r²SCAN+rVV10 run on CCTBA on a clean Cu(111) surface, intact molecule, surface coverage 0.67 nm^-2 (remark: partly dissociated, with a bond stretched by over 18%) finished: largest change in Co-Co bond length on adsorption = 1.830 Å, largest change in Co-C bond length on adsorption = 1.353 Å, largest change in C-C bond length on adsorption = 0.084 Å